First-principles data

When gaseous TiCl2(NEtMe) (name: dichloro(ethylmethylamido)titanium) is calculated with B2GP-PLYP-D3(BJ)//ωB97X-D3(BJ) (remark: not checked against measurements), the vertical IE is 7.37 eV, the first adiabatic ionization energy (cation relaxes to a rearranged structure) is 7.09 eV, the E(neutral) − E(anion) with both at the neutral equilibrium geometry is 0.66 eV, the adiabatic electron affinity is 1.11 eV and the vertical photodetachment energy of the anion is 1.61 eV.
We ran r2SCAN-D4//ωB97X-D3(BJ) on gaseous WHCl5 (name: pentachlorohydridotungsten) (remark: not checked against measurements) and found that its vertical IE is 10.04 eV, its first adiabatic ionization energy (cation relaxes to a rearranged structure) is 7.57 eV, its E(neutral) − E(anion) with both at the neutral equilibrium geometry is 3.02 eV, its adiabatic electron affinity is 3.57 eV and its vertical photodetachment energy of the anion is 3.67 eV.
We ran r2SCAN-D4//ωB97X-D3(BJ) on gaseous Mg(CF3)Cl (name: chloro(trifluoromethyl)magnesium) (remark: not checked against measurements) and found that its vertical IE is 10.39 eV, its adiabatic ionization potential is 9.67 eV, its E(neutral) − E(anion) with both at the neutral equilibrium geometry is 0.50 eV, its adiabatic electron affinity is 1.33 eV and its vertical photodetachment energy of the anion is 2.01 eV.
We ran B2GP-PLYP-D3(BJ)//ωB97X-D3(BJ) on gaseous Se(CF3)Cl (name: chloro(trifluoromethyl)selenium) (remark: not checked against measurements) and found that its vertical IE is 9.84 eV, its adiabatic ionization potential is 9.61 eV, its E(neutral) − E(anion) with both at the neutral equilibrium geometry is 0.63 eV, its adiabatic electron affinity is 2.09 eV and its vertical photodetachment energy of the anion is 3.44 eV.
We ran ωB97M-V//ωB97X-D3(BJ) on gaseous TeH(NHMe) (name: hydrido(methylamido)tellurium) (remark: not checked against measurements) and found that its vertical IE is 8.51 eV, its adiabatic ionization potential is 7.80 eV, its adiabatic electron affinity (AEA) with the anion as a loose complex of fragments is 0.52 eV and its vertical photodetachment energy of the anion (loosely associated fragments) is 2.34 eV.
We ran PBE0-D3(BJ)//ωB97X-D3(BJ) on gaseous Ru(chd)(CO) (name: carbonyl(1,3-cyclohexadiene)ruthenium) (remark: not checked against measurements) and found that its vertical IE is 7.32 eV, its adiabatic ionization potential is 6.67 eV, its E(neutral) − E(anion) with both at the neutral equilibrium geometry is 0.55 eV, its adiabatic electron affinity is 0.80 eV and its vertical photodetachment energy of the anion is 0.92 eV.
We ran B2GP-PLYP-D3(BJ)//ωB97X-D3(BJ) on gaseous GaFBr2 (name: dibromofluorogallium) and found that its vertical IE is 11.18 eV.
When gaseous Re(OH)2 (name: dihydroxorhenium) is calculated with B2GP-PLYP-D3(BJ)//ωB97X-D3(BJ) (remark: not checked against measurements; includes a large, rough spin-orbit shift; a ground state's spin is unsure), the vertical IE is 8.28 eV and the adiabatic electron affinity is 0.89 eV.
When gaseous BeF (name: beryllium monofluoride) is calculated with ωB97M-V//ωB97X-D3(BJ) (remark: not checked against measurements), the vertical IE is 8.96 eV, the adiabatic ionization potential is 8.92 eV, the E(neutral) − E(anion) with both at the neutral equilibrium geometry is 1.10 eV, the adiabatic electron affinity is 1.14 eV and the vertical photodetachment energy of the anion is 1.17 eV.
We ran PBE0-D3(BJ)//ωB97X-D3(BJ) on gaseous Ru(tBu-dad) (name: (1,4-di-tert-butyl-1,4-diazabutadiene)ruthenium) (remark: not checked against measurements; a ground state's spin is unsure) and found that its vertical IE is 5.41 eV, its adiabatic ionization potential is 5.19 eV, its E(neutral) − E(anion) with both at the neutral equilibrium geometry is 0.33 eV and its adiabatic electron affinity is 0.47 eV.
When gaseous ZnMe(OH) (name: hydroxo(methyl)zinc) is calculated with CCSD(T)//ωB97X-D3(BJ) (remark: not checked against measurements), the vertical IE is 10.73 eV and the adiabatic ionization potential is 10.14 eV.
We ran r2SCAN-D4//ωB97X-D3(BJ) on gaseous TiF2Cl2 (name: dichlorodifluorotitanium) and found that its vertical IE is 11.81 eV.
When gaseous BMe2(AsH3) (name: (arsine)dimethylboron) is calculated with B2GP-PLYP-D3(BJ)//ωB97X-D3(BJ) (remark: not checked against measurements; the neutral has a lower form), the vertical IE is 5.77 eV, the adiabatic ionization potential is 5.29 eV and the adiabatic EA (anion rearranges during geometry optimization) is 3.40 eV.
We ran r2SCAN-D4//ωB97X-D3(BJ) on gaseous Ni(MeCp) (name: (methylcyclopentadienyl)nickel) and found that its vertical IE is 6.35 eV.
When gaseous HfCp2(NH2) (name: amidobis(cyclopentadienyl)hafnium) is calculated with PBE0-D3(BJ)//ωB97X-D3(BJ) (remark: not checked against measurements), the vertical IE is 5.34 eV and the adiabatic ionization potential is 5.30 eV.
We ran r2SCAN-D4//ωB97X-D3(BJ) on gaseous Sc(OH) (name: hydroxoscandium) (remark: not checked against measurements; not a one-electron transition, so may not be a spectrum's first strong band) and found that its vertical IE is 6.03 eV.
We ran PBE0-D3(BJ)//ωB97X-D3(BJ) on gaseous WF5(OSiMe3) (name: pentafluoro(trimethylsiloxo)tungsten) (remark: not checked against measurements) and found that its vertical IE is 10.98 eV, its adiabatic ionization potential is 9.87 eV, its E(neutral) − E(anion) with both at the neutral equilibrium geometry is 1.74 eV, its adiabatic electron affinity is 2.31 eV and its vertical photodetachment energy of the anion is 3.07 eV.
We ran B2GP-PLYP-D3(BJ)//ωB97X-D3(BJ) on gaseous AuMe3(PMe3) (name: trimethyl(trimethylphosphine)gold) (remark: not checked against measurements) and found that its vertical IE is 7.92 eV and its adiabatic ionization potential is 7.43 eV.
When gaseous TiCl3I (name: trichloroiodotitanium) is calculated with B2GP-PLYP-D3(BJ)//ωB97X-D3(BJ), the vertical IE is 10.05 eV.
When gaseous MoOCl (name: chlorooxomolybdenum) is calculated with PBE0-D3(BJ)//ωB97X-D3(BJ) (remark: not checked against measurements), the vertical IE is 8.52 eV, the adiabatic ionization potential is 8.33 eV and the E(neutral) − E(anion) with both at the neutral equilibrium geometry is 1.25 eV.
We ran r2SCAN-D4//ωB97X-D3(BJ) on gaseous SiFI2 (name: fluorodiiodosilyl radical) (remark: not checked against measurements) and found that its vertical IE is 8.52 eV, its E(neutral) − E(anion) with both at the neutral equilibrium geometry is 1.96 eV, its adiabatic electron affinity is 2.91 eV and its vertical photodetachment energy of the anion is 3.40 eV.
When gaseous Te(NMe2) (name: (dimethylamido)tellurium) is calculated with CCSD(T)//ωB97X-D3(BJ) (remark: not checked against measurements), the vertical IE is 7.39 eV, the adiabatic ionization potential is 7.34 eV, the E(neutral) − E(anion) with both at the neutral equilibrium geometry is 1.18 eV, the adiabatic electron affinity is 1.68 eV and the vertical photodetachment energy of the anion is 1.80 eV.
We ran CCSD(T)//ωB97X-D3(BJ) on gaseous GeH2(OMe2) (name: (dimethyl ether)dihydridogermanium) (remark: not checked against measurements) and found that its vertical IE is 8.14 eV, its adiabatic ionization potential is 7.36 eV, its adiabatic electron affinity (AEA) with the anion as a loose complex of fragments is 0.59 eV and its vertical photodetachment energy of the anion (loosely associated fragments) is 1.28 eV.
When gaseous Mo(MeCp)(CO)(NO) (name: carbonyl(methylcyclopentadienyl)(nitrosyl)molybdenum) is calculated with PBE0-D3(BJ)//ωB97X-D3(BJ) (remark: not checked against measurements; the double hybrid and the other functionals disagree), the vertical IE is 7.07 eV and the adiabatic ionization potential is 6.95 eV.